First-principles data

With r2SCAN+rVV10 shifted to the HSE06 gap, we obtain for Rb3VS4 in Pnma a refractive index along the a axis at 589 nm of 2.29, a n_b(589 nm) of 2.33 and an index of refraction along c at a wavelength of 589 nm of 2.29.
Calculations on AgGd5S8 in I-4, No. 82 with r2SCAN shifted to the HSE06 gap yield a refractive index at 589 nm (E ⊥ c) of 2.93 and an index of refraction along c at a wavelength of 589 nm of 2.90.
With r2SCAN+rVV10 shifted to the HSE06 gap, we obtain for PaCa2Rb3S6 in C2/m, No. 12 a refractive index along c* at a wavelength of 589 nm of 2.11, a n_b(589 nm) of 2.18 and a refractive index along the a axis at 589 nm of 2.18.
Calculations on CrVO4-type TiPO4 in Cmcm with r2SCAN+U shifted to the HSE06 gap yield a refractive index along the a axis at 589 nm of 1.77, a n_b(589 nm) of 1.91 and an index of refraction along c at a wavelength of 589 nm of 1.84.
Calculations on CeHS in P63/mmc, No. 194 with r2SCAN shifted to the HSE06 gap yield a refractive index at 589 nm (E ⊥ c) of 2.84 and an index of refraction along c at a wavelength of 589 nm of 2.64.
With r2SCAN shifted to the HSE06 gap, we obtain for MnNa2Se3 in C2/m, No. 12 a n_b(589 nm) of 2.44, a refractive index along the a axis at 589 nm of 2.55 and a refractive index along c* at a wavelength of 589 nm of 2.78.
Calculations on OsO3F2 in P21/c with r2SCAN+rVV10 shifted to the HSE06 gap yield a n (λ = 589 nm, E at 34° to a) of 1.96, a RI at 589 nm (25° from the c axis) of 2.42 and a n_b(589 nm) of 2.43.
With r2SCAN+U shifted to the HSE06 gap, we obtain for MnFeGaO4 in Imma a refractive index along the a axis at 589 nm of 2.28, a n_b(589 nm) of 2.25 and an index of refraction along c at a wavelength of 589 nm of 2.23.
Measurements on Na2CoCl4 (Pnma) find a refractive index of 1.58 (at 589 nm, greatest principal value). With r2SCAN+U shifted to the HSE06 gap, we obtain for sodium tetrachlorocobaltate (Na2CoCl4) in Pnma, No. 62 a refractive index along the a axis at 589 nm of 1.62, a n_b(589 nm) of 1.62 and an index of refraction along c at a wavelength of 589 nm of 1.64.
Calculations on Li4Na2CsB7O14 in P-1, No. 2 with r2SCAN shifted to the HSE06 gap yield a RI at 589 nm (vibration direction 42° from b) of 1.55, a n (λ = 589 nm, E at 51° to a) of 1.57 and a n (λ = 589 nm, E at 41° to a) of 1.58.
With r2SCAN+U+rVV10 shifted to the HSE06 gap, we obtain for Tl2Mn3Br8 in C2/m a n_b(589 nm) of 2.00, an index of refraction along c at a wavelength of 589 nm of 2.01 and a RI (589 nm, ⊥ bc plane) of 2.08.
With r2SCAN shifted to the HSE06 gap, we obtain for CrMg3N4 in Pmn21, No. 31 a refractive index along the a axis at 589 nm of 2.63, a n_b(589 nm) of 2.60 and an index of refraction along c at a wavelength of 589 nm of 2.61.
With r2SCAN shifted to the HSE06 gap, we obtain for KLi2Pu2O7 in C2/m a n(589 nm) nearly ⊥ bc of 2.29, a n_b(589 nm) of 2.43 and a RI at 589 nm (4° from the c axis) of 2.91.
With r2SCAN+rVV10 shifted to the HSE06 gap, we obtain for Cs2NpO2Cl4 in C2/m a RI at 589 nm (44° from the c axis) of 1.72, a n (λ = 589 nm, E at 33° to a) of 1.75 and a n_b(589 nm) of 1.76.
With r2SCAN+rVV10 shifted to the HSE06 gap, we obtain for ZrHg3S2Cl6 in P-3m1, No. 164 a refractive index at 589 nm (E ⊥ c) of 2.18 and an index of refraction along c at a wavelength of 589 nm of 2.11.
Calculations on PbRbPS4 in Pnma, No. 62 with r2SCAN+rVV10 shifted to the HSE06 gap yield a refractive index along the a axis at 589 nm of 2.38, a n_b(589 nm) of 2.42 and an index of refraction along c at a wavelength of 589 nm of 2.50.
Calculations on Y2TlCsSe4 in P-6m2, No. 187 with r2SCAN+rVV10 shifted to the HSE06 gap yield a refractive index at 589 nm (E ⊥ c) of 2.67 and an index of refraction along c at a wavelength of 589 nm of 2.70.
With r2SCAN shifted to the HSE06 gap, we obtain for Sr2BiSbO6 in P21/c a RI at 589 nm (17° from the c axis) of 2.16, a n_b(589 nm) of 2.18 and a n (λ = 589 nm, E at 18° to a) of 2.18.
With r2SCAN shifted to the HSE06 gap, we obtain for LaCeSe2F2 in P4mm a refractive index at 589 nm (E ⊥ c) of 2.56 and an index of refraction along c at a wavelength of 589 nm of 2.31.
With r2SCAN+rVV10 shifted to the HSE06 gap, we obtain for Ga(PHS3)(SH) in P1 a n (λ = 589 nm, E at 42° to a) of 2.17, a RI at 589 nm (25° from the c axis) of 2.31 and a n(589 nm, E nearly ⊥ ac) of 2.35.
Calculations on BaLaCuCmO5 in Cmmm, No. 65 with r2SCAN shifted to the HSE06 gap yield a refractive index along the a axis at 589 nm of 2.17, a n_b(589 nm) of 2.11 and an index of refraction along c at a wavelength of 589 nm of 2.17.
Calculations on VYO3 in P63cm, No. 185 with r2SCAN+U shifted to the HSE06 gap yield a refractive index at 589 nm (E ⊥ c) of 2.29 and an index of refraction along c at a wavelength of 589 nm of 2.12.
Calculations on C30H22N2 in P-1, No. 2 with r2SCAN+rVV10 shifted to the HSE06 gap yield a RI at 589 nm (vibration direction 20° from b) of 1.72, a RI at 589 nm (40° from the c axis) of 2.08 and a n (λ = 589 nm, E at 42° to a) of 2.52.
Calculations on K2PmScSe4 in P2/m with r2SCAN+rVV10 shifted to the HSE06 gap yield a refractive index along c* at a wavelength of 589 nm of 2.39, a n_b(589 nm) of 2.63 and a refractive index along the a axis at 589 nm of 2.64.
Calculations on Na2Tm2B2TeO10 in P21/c with r2SCAN shifted to the HSE06 gap yield a RI at 589 nm (5° from the c axis) of 1.76, a n_b(589 nm) of 1.77 and a n(589 nm) nearly ⊥ bc of 1.78.
With r2SCAN+U+rVV10 shifted to the HSE06 gap, we obtain for TiKRb2Cl6 in Immm, No. 71 a refractive index along the a axis at 589 nm of 1.70, a n_b(589 nm) of 1.69 and an index of refraction along c at a wavelength of 589 nm of 1.68.
Calculations on Al2K3Sb3 in Cmcm, No. 63 with r2SCAN+rVV10 shifted to the HSE06 gap yield a refractive index along the a axis at 589 nm of 3.57, a n_b(589 nm) of 2.96 and an index of refraction along c at a wavelength of 589 nm of 3.48.
Calculations on RbCsGeTeS2 in C2/m, No. 12 with r2SCAN+rVV10 shifted to the HSE06 gap yield a n_b(589 nm) of 1.99, a RI at 589 nm (16° from the c axis) of 2.13 and a n (λ = 589 nm, E at 23° to a) of 2.28.
Calculations on Ta4FeCoO12 in Cmmm, No. 65 with r2SCAN+U shifted to the HSE06 gap yield a refractive index along the a axis at 589 nm of 2.29, a n_b(589 nm) of 2.31 and an index of refraction along c at a wavelength of 589 nm of 2.38.
With r2SCAN+rVV10 shifted to the HSE06 gap, we obtain for C6H8O4Zn in P2/c, No. 13 a n (λ = 589 nm, E at 41° to a) of 1.57, a n_b(589 nm) of 1.61 and a RI at 589 nm (40° from the c axis) of 1.65.
Calculations on PuSrBaN3 in C2/c, No. 15 with r2SCAN shifted to the HSE06 gap yield a refractive index at 589 nm approximately along c* of 2.54, a n (λ = 589 nm, E at 8° to a) of 2.63 and a n_b(589 nm) of 2.77.
With r2SCAN+rVV10 shifted to the HSE06 gap, we obtain for BaB2Se4 in Cc a n (λ = 589 nm, E at 55° to a) of 2.40, a n_b(589 nm) of 2.54 and a RI at 589 nm (32° from the c axis) of 2.54.